First-principles data

Formula  Symmetry  Functional  E_form [eV atom⁻¹]
hexagonal Ba₂Mn₂Sb₂O  P6₃/mmc, no. 194  PBE  -1.02